Simulation summary

YCo2B2 [I4/mmm], r2SCAN structure by r2SCAN + spin-orbit coupling + Boltzmann transport with a constant mean free path (remark: not checked against measurements) => Δρ_⊥/ρ_0 (orbital, averaged over three axes, Bλ = 100 T·nm) 0.32 %, Δρ_⊥/ρ_0 (orbital, averaged over three axes, Bλ = 1000 T·nm) 13 %, ordinary (orbital) longitudinal magnetoresistance averaged over three axes at a field–mean-free-path product of 100 T nm 0.086 %, ordinary (orbital) longitudinal magnetoresistance averaged over three axes at a field–mean-free-path product of 1000 T nm 2.6 %
Sc3As2 [Pnma], geometry optimized at the r²SCAN level, axis convention b < a < c by HSE06 + Boltzmann transport with a constant mean free path (remark: not checked against measurements) => Δρ_⊥/ρ_0 (orbital, averaged over three axes, Bλ = 100 T·nm) 1.1 %, Δρ_⊥/ρ_0 (orbital, averaged over three axes, Bλ = 1000 T·nm) 44 %, ordinary (orbital) longitudinal magnetoresistance averaged over three axes at a field–mean-free-path product of 100 T nm 0.41 %, ordinary (orbital) longitudinal magnetoresistance averaged over three axes at a field–mean-free-path product of 1000 T nm 15 %
HfOsP [P-62m], r2SCAN-relaxed structure by PBEsol + Boltzmann transport with a constant mean free path (remark: not checked against measurements) => Δρ_⊥/ρ_0 (orbital, averaged over three axes, Bλ = 100 T·nm) 2.5 %, Δρ_⊥/ρ_0 (orbital, averaged over three axes, Bλ = 1000 T·nm) 61 %, ordinary (orbital) longitudinal magnetoresistance averaged over three axes at a field–mean-free-path product of 100 T nm 1.3 %, ordinary (orbital) longitudinal magnetoresistance averaged over three axes at a field–mean-free-path product of 1000 T nm 28 %
BaTl2 [P6_3/mmc], r2SCAN-relaxed structure by PBEsol + Boltzmann transport with a constant mean free path (remark: not checked against measurements) => Δρ_⊥/ρ_0 (orbital, averaged over three axes, Bλ = 100 T·nm) 7.6 %, Δρ_⊥/ρ_0 (orbital, averaged over three axes, Bλ = 1000 T·nm) 180 %, ordinary (orbital) longitudinal magnetoresistance averaged over three axes at a field–mean-free-path product of 100 T nm 2.5 %, ordinary (orbital) longitudinal magnetoresistance averaged over three axes at a field–mean-free-path product of 1000 T nm 27 %
Li2CuP [P6_3/mmc], r2SCAN-relaxed structure by LAK + Boltzmann transport with a constant mean free path (remark: not checked against measurements) => Δρ_⊥/ρ_0 (orbital, averaged over three axes, Bλ = 100 T·nm) 2.4 %, Δρ_⊥/ρ_0 (orbital, averaged over three axes, Bλ = 1000 T·nm) 63 %, ordinary (orbital) longitudinal magnetoresistance averaged over three axes at a field–mean-free-path product of 100 T nm 0.12 %, ordinary (orbital) longitudinal magnetoresistance averaged over three axes at a field–mean-free-path product of 1000 T nm 2.2 %
Lu2Ir3Si5 [Ibam], geometry optimized at the r²SCAN level, axis convention c < a < b by r2SCAN + spin-orbit coupling + Boltzmann transport with a constant mean free path (remark: not checked against measurements) => Δρ_⊥/ρ_0 (orbital, averaged over three axes, Bλ = 100 T·nm) 3.3 %, Δρ_⊥/ρ_0 (orbital, averaged over three axes, Bλ = 1000 T·nm) 80 %, ordinary (orbital) longitudinal magnetoresistance averaged over three axes at a field–mean-free-path product of 100 T nm 1.5 %, ordinary (orbital) longitudinal magnetoresistance averaged over three axes at a field–mean-free-path product of 1000 T nm 25 %
BaPtGe3 [I4mm], r2SCAN structure by r2SCAN + Boltzmann transport with a constant mean free path (remark: not checked against measurements) => Δρ_⊥/ρ_0 (orbital, averaged over three axes, Bλ = 100 T·nm) 1.5 %, Δρ_⊥/ρ_0 (orbital, averaged over three axes, Bλ = 1000 T·nm) 40 %, ordinary (orbital) longitudinal magnetoresistance averaged over three axes at a field–mean-free-path product of 100 T nm 0.68 %, ordinary (orbital) longitudinal magnetoresistance averaged over three axes at a field–mean-free-path product of 1000 T nm 13 %
BaCu2P4 [Fddd], crystal structure from r²SCAN, cell edges a, b, c in order of increasing length by LAK + Boltzmann transport with a constant mean free path (remark: not checked against measurements) => Δρ_⊥/ρ_0 (orbital, averaged over three axes, Bλ = 100 T·nm) 1.6 %, Δρ_⊥/ρ_0 (orbital, averaged over three axes, Bλ = 1000 T·nm) 120 %, ordinary (orbital) longitudinal magnetoresistance averaged over three axes at a field–mean-free-path product of 100 T nm 0.12 %, ordinary (orbital) longitudinal magnetoresistance averaged over three axes at a field–mean-free-path product of 1000 T nm 3.0 %